PET-OMAD-S (machine-learned potential) run on trigonal Hg3 S5 Se3 Zn5 (P3m1, no. 156) finished: arithmetic mean of the Voigt and Reuss shear moduli = 23.21 GPa, VRH Young's modulus = 61.95 GPa, stiffness matrix element C11 = 89.17 GPa, stiffness matrix element C12 = 47.33 GPa, stiffness matrix element C13 = 42.39 GPa, stiffness matrix element C33 = 121.7 GPa
PBEsol run on Cs4Au2SbAs (Amm2) (remark: doubtful) finished: average electronic part of the relative permittivity = 7.527, n∞ (orientational average) = 2.744
HSE06 run on hexagonal Cs1 P1 Zn1 (P-6m2, no. 187) finished: calculated band gap = 1.38 eV
PBEsol run on Cu3VS3Se (R3m), -0.75% uniaxial strain along [11-20] (remark: without LO-TO splitting) finished: ω_max(Γ) = 444 cm-1
DD-r²SCANH run on rhombohedral H6 Pd1 Sr1 (R-3m, no. 166), fixed SrNiH6 cell finished: calculated band gap = 2.94 eV
r²SCAN run on tetragonal Sb1 Sc2 (P4/nmm, no. 129) finished: N(E) within ~0.2 eV of EF = 0.863 states/eV per atom, Drude ħω_p (rms average over x, y and z) = 2.800 eV, in-plane Drude plasma frequency = 3.315 eV, Drude ħω_p (c-axis component) = 1.244 eV, directionally averaged resistivity–mean free path product = 19.30 10⁻¹⁶ Ω m², product of resistivity and electron mean free path in the ab plane = 13.89 10⁻¹⁶ Ω m²
optB86b-vdW run on tetragonal Ge1 La1 Nb1 (P4/nmm, no. 129) finished: volume per atom = 23.2 Å³ per atom
SOGGA run on Sc4PAsBiSb (P2/m) finished: N(E) within ~0.2 eV of EF = 0.284 states/eV per atom
r²SCAN+D3(BJ)-ATM run on cubic Al1 Ba2 O6 Ru1 (Fm-3m, no. 225), shear strain of +3% between the [110] and [001] directions (remark: not the ground state) finished: net magnetization = 0.30 μB per atom
HSE06+SOC run on trigonal F6 Ga1 In1 Mn1 (P312, no. 149) finished: largest atomic spin magnetic moment = 4.649 μB, maximum absolute local orbital moment = 0.000 μB
r²SCAN run on CdAl2SeTe3 (P1), +1.5% uniaxial strain along [010] finished: lattice parameter along the a axis = 6.115 angstrom, b = 6.270 angstrom, c = 7.177 angstrom, density = 4.731 g/cm³, avg. NN distance rNN = 2.551 angstrom, minimum first-shell distance around Te = 2.630 angstrom
LDA run on AgSnSb (F-43m) (remark: doubtful) finished: lowest q = 0 optical phonon frequency ν_opt (minus sign if imaginary) = 74.35 cm-1
WC run on trigonal S1 Sc2 (P-3m1, no. 164) finished: volume per atom = 20.1 Å³ per atom
r²SCAN+SOC run on hexagonal Al1 Au2 Hf1 (P63/mmc, no. 194) finished: volume per atom = 18.1 Å³ per atom
r²SCAN+D3(BJ) run on monoclinic Ba1 Br1 H3 Sr1 (C2/m, no. 12) finished: volume per atom = 19.6 Å³ per atom
PET-MAD-S 1.6 (machine-learned potential) run on tetragonal O1 Po1 Sr2 (P4/nmm, no. 129) finished: volume per atom = 27.8 Å³ per atom